[r2SCAN meta-GGA] intermetallic Ir2Ni in Immm, orthorhombic, (001) surface, 11.7 Å slab: density of states within about 0.2 eV of the Fermi level = 1.364 states/eV per atom